DFT results

r2SCAN meta-GGA gives the calcium cerium nitride Ca4CeN4 [C2/m] (T = 600 K) a cubic forces at classical thermal displacements percent of harmonic of 21, a four phonon percent of heat carrying phonons scattering of 12 and a tunnelling percent of conductivity of 21.

r2SCAN meta-GGA predicts that CaIn2TiO6 [R3] (at 300 K) has a cubic forces at classical thermal displacements percent of harmonic of 16, a four phonon percent of heat carrying phonons scattering of 5 and a tunnelling percent of conductivity of 5.

r2SCAN meta-GGA gives stannite-type Cu2GeS4Zn (T = 600 K) a cubic forces at classical thermal displacements percent of harmonic of 29, a four phonon percent of heat carrying phonons scattering of 26 and a tunnelling percent of conductivity of 6.

r2SCAN meta-GGA predicts that the calcium tin oxide Ca2SnO4 [Imma] (T = 600 K) has a cubic forces at classical thermal displacements percent of harmonic of 24, a four phonon percent of heat carrying phonons scattering of 6 and a tunnelling percent of conductivity of 9.